First-principles data

B3LYP-D4/C-PCM with no outer waters run on [RuO2(H2O)4]²⁺ in aqueous solution, six-coordinate octahedral, total spin 1 finished: ruthenium–oxo bond distance = 1.698 Å, shortest ruthenium–water bond length = 2.064 Å, greatest ruthenium–oxygen bond length to an aqua ligand = 2.198 Å